compound & symmetry & system & theory & remark & lowest principal value of the elastic dipole tensor for q = -1, EF = E_VBM (positive = expansive) [eV] & middle eigenvalue of the elastic dipole tensor, charge state -1, EF at the valence band maximum (positive for lattice expansion) [eV] & largest elastic dipole eigenvalue at charge -1, Fermi energy at the valence-band maximum (positive if the lattice expands) [eV] \\
\hline
4H-SiC & P63mc & Be on Si's site next to P on C's site, in its lowest form at each charge & HSEsol & not checked against measurements & 11.3 & 12.2 & 16.3 \\